Calculated properties

The (110) surface of VRh2Ga [P4/mmm] (3.9 Å film) was studied in r²SCAN+SOC, where its N(E) within ~0.2 eV of E_F equals 1.103 states/eV per atom.

Within GGA-PBEsol, tetragonal Co₃Cu [P4/mmm] is found to have a cell volume per atom of 10.7 A^3/atom.

Within DFT-LDA, orthorhombic Ca₂Ir₂Ga(100) surface [Immm] (6.0 Å thick layer) is found to have a WF of 3.96 eV.

orthorhombic In₂Al₂P₃As [Cmm2] was studied in HSE, where its calculated width of the largest electronic gap close to E_F equals 1.958 eV and its calculated occupied-unoccupied gap equals 1.958 eV.